## Be3Al2C3 (R-3m)
r²SCAN results
magnetic moment: 0.00 μ_B/atom

## Sc6Ir2B (P42/mmc)
r²SCAN results
magnetic moment: 0.00 μ_B/atom